Computed values

With PBEsol, we obtain for InAlP2 (I-42d) (biaxially strained by +3% in the (001) plane, cell otherwise fixed) an energy relative to the unstrained cell of 19.69 meV/atom and a mean in-plane stress, positive in tension of 4.518 GPa. With r2SCAN, we obtain for rock-salt cadmium sulphide (biaxially strained by +0.5% in the (110) plane) an energy relative to the unstrained cell of 0.440 meV/atom and a mean in-plane stress, positive in tension of 0.697 GPa. Calculations on Ta2CN (P3m1) (biaxially strained by -3% in the (0001) plane) with r2SCAN (remark: doubtful) yield an energy relative to the unstrained cell of 24.47 meV/atom. Calculations on BaSrCuAs2 (Cmc21) (+1.5% shear, axes [001] and [010]) with PET-MAD-S 1.6 (machine-learned potential) (remark: doubtful: it relaxed to a cell whose proportions differ from the given one's by over 8%) yield an energy relative to the unstrained cell of 0.469 meV/atom and a shear stress of 0.270 GPa. With LDA, we obtain for CuAu-ordered GaAlAs2 (P-4m2) (biaxially strained by -2.25% in the (100) plane, cell otherwise fixed) an energy relative to the unstrained cell of 13.31 meV/atom and a mean in-plane stress, positive in tension of -4.404 GPa. With SOGGA, we obtain for CoPd3 (P4/mmm) (biaxially strained by +2% in the (001) plane, cell otherwise fixed) (remark: doubtful) an energy relative to the unstrained cell of 14.09 meV/atom. With r2SCAN, we obtain for MgZn4S3Te2 (Imm2) (+1% uniaxial strain along [100]) an energy relative to the unstrained cell of 0.561 meV/atom and a uniaxial stress, positive in tension of 0.752 GPa. Calculations on NaAgF6 (R-3) (uniaxial strain ε = +1% along [1-100]) with PBEsol yield an energy relative to the unstrained cell of 0.040 meV/atom and a uniaxial stress, positive in tension of 0.088 GPa.